Simulation summary

r2SCAN+rVV10 run on C6H6N2OS2 (P2_1) finished: calculated band gap Eg = 1.92 eV
DFT-HSE06 run on Rb2GeBr4 (I4/mmm) finished: calculated band gap Eg = 1.55 eV
DFT-r2SCAN run on LiUAsO (P4/nmm) finished: calculated band gap Eg = 0.00 eV
DFT-r2SCAN run on Y5IrAg4 (P4/mmm) finished: calculated band gap Eg = 0.00 eV
DFT-HSE06 run on Dy4B4O11F2 (C2/c) (remark: 4f levels left out) finished: calculated band gap Eg = 7.29 eV
DFT-r2SCAN run on cerium monosilicide (Pnma) finished: calculated band gap Eg = 0.00 eV [measured: band gap = 0 eV (FeB type, a metal, no gap)]
DFT-HSE06 run on Bi12RuO20 (I23) finished: calculated band gap Eg = 2.08 eV
DFT-HSE06 run on MgSc2F8 (C2/m) finished: calculated band gap Eg = 8.70 eV
DFT-r2SCAN run on ScAuSn (P63mc) finished: calculated band gap Eg = 0.00 eV
DFT-r2SCAN run on BaNdSn2S6 (Pmc2_1) (remark: 4f levels left out) finished: calculated band gap Eg = 0.56 eV
DFT-HSE06 run on CrTi6O12 (P-1) finished: calculated band gap Eg = 1.28 eV
DFT-HSE06 run on thionyl fluoride (P2_1/c) finished: calculated band gap Eg = 6.91 eV
DFT-HSE06 run on C21H16FN (P-1) finished: calculated band gap Eg = 3.52 eV
DFT-HSE06 run on Cs13Nb2In6As10 (P-1) finished: calculated band gap Eg = 0.43 eV
DFT-r2SCAN run on Rh2SiAs (Pmc2_1) finished: calculated band gap Eg = 0.00 eV
DFT-HSE06 run on BaEuAu2As2 (P-3m1) finished: calculated band gap Eg = 0.00 eV